hybrid DFT (HSE06) gives Zr2ZnIn (I4/mmm) (remark: doubtful: it includes the strain energy of another functional's geometry) an energy of formation of -0.3 eV per atom.
DFT-PBEsol predicts that Hf2ZrCN2 (Immm) has an elastic Debye temperature of 579.5 K.
DFT (r2SCAN) predicts that the (110) surface of LaO (I-43m) (10.5 Å film) has a theoretical band gap of 0.0 eV. In the lab, bulk LaO (NaCl type, Fm-3m) shows a band gap of 0 eV (metallic, no gap).
PBEsol+DMFT gives ZrNbSb (Fmmm) a largest lasting moment of a d shell in the paramagnet of 0.058 μB, a largest instantaneous moment of a d shell of 1.697 μB and a mass enhancement of the quasiparticles of 1.052.
hybrid DFT (HSE06) gives S(O) in Ca2LaBiO6 (R-3) (16.7% S doping) a lattice constant c of 14.66 Å, a mean distance from the doped site to its 4 nearest neighbours of 2.822 Å and a change in volume per atom of 6.763 %.
MS0 gives neutral Vac(Mg) in MgTiPd (P4/nmm) (54 atoms/cell) a density of states within about 0.4 eV of the Fermi level of 0.558 states/eV per atom.
PBEsol0 predicts that Hg(Ag) in CaAg2S2 (P-3m1) (substitution level 1/18) has a theoretical gap between filled and empty levels of 0.890 eV, a net spin moment of the cell of 1 μB and a largest spin moment on one atom of 0.221 μB.
DFT (r2SCAN) predicts that Ca2Mg3La (P4/mmm) has a lattice constant a of 3.931 Å and a lattice constant c of 12.22 Å.
DFT (r2SCAN) gives neutral Ga(P) (next to 2 Ga and 2 In) in InGa6P2As5 (Cm) (relative to the pure elements, supercell of 28 atoms) a defect formation energy of 2.4 eV.
optB88-vdW gives FePdNi6 (P-6m2) a density of states within about 0.4 eV of the Fermi level of 1.285 states/eV per atom, a spin polarisation near the Fermi level of -60.71 % and a largest spin moment on one atom of 2.856 μB.
DFT (r2SCAN) gives PtPdGe2 (Pmn21) a density of states within about 0.4 eV of the Fermi level of 0.267 states/eV per atom, a shear modulus (Hill average) of 60.86 GPa, a Young's modulus (Hill average) of 160.6 GPa, a Poisson's ratio (Hill average) of 0.319, a longitudinal speed of sound in a polycrystal of 4.484 km/s and a transverse speed of sound in a polycrystal of 2.312 km/s.
DFT-PBEsol predicts that Y3PdAl5 (10-10) (P-62m) (6.0 Å thick film) has a surface energy of 1.6 J/m².
r²SCAN+rVV10 predicts that ordered Ta0.75Nb0.25S2 (R3m) (remark: doubtful: it includes the strain energy of another functional's geometry) has an energy of mixing from TaS2 and NbS2 in the R3m structure of -4.938 meV/atom.
HSE03 predicts that WCrO4 (Cmmm) (remark: not the ground state) has a largest spin moment on one atom of 2.627 μB.
hybrid DFT (HSE06) predicts that manganese (001) (Cmcm) (13.1 Å thick film) (remark: doubtful: it includes the strain energy of another functional's geometry) has a surface energy of 3.2 J/m².
r²SCAN+SOC predicts that the (010) surface of Ca6PdAu5 (Cmmm) (7.5 Å film) has a work function of 3.0 eV.
PBEsol+DMFT gives La2TiZnAs2O2 (P-4m2) a theoretical band gap of 0.0 eV.
hybrid DFT (HSE06) predicts that neutral O(i) in CaZn4Ge3 (P4/mmm) (32 atoms/cell) (remark: doubtful) has a density of states within about 0.4 eV of the Fermi level of 0.165 states/eV per atom.
MACE-MPA-0 (machine-learned potential) gives Er4Co4BC3 (Fmmm) a highest zone-centre vibration of the computed cell of 948.6 cm⁻¹.
DFT (r2SCAN) predicts that Ta6VFe (I4/mmm) has a lattice constant a of 4.493 Å, a lattice constant c of 13.00 Å, a density of 15.09 g/cm³, a mean distance to the nearest neighbour of 2.735 Å and a shortest distance between two atoms of 2.709 Å.
DFT (r2SCAN) gives neutral Sr(i) in Sr3RhN3 (P63/m) (relative to the pure elements, supercell of 28 atoms) a defect formation energy of 1.7 eV.
HSE03+SOC predicts that In3Te (11-20) (R-3m) (8.2 Å thick film) has a work function of 4.0 eV.
DFT-PBEsol predicts that BeCd3Te4 (P-43m) has a bulk modulus of 45 GPa.
DFT (r2SCAN) gives Hf2TaNbCr2N6 (C2) (remark: doubtful) a highest zone-centre vibration of the computed cell of 663.8 cm⁻¹ and an energy of mixing from HfNbCrN3 and HfTaCrN3 in the C2/m structure of -4.539 meV/atom.